First-principles data

crystal & symmetry & functional & remark & formation energy from the elements [eV/atom] \\
\hline
monoclinic Nb$_{2}$Ti$_{3}$C$_{4}$ & C2/m & HSE06 & doubtful: it includes the strain energy of another functional's geometry & -0.91 \\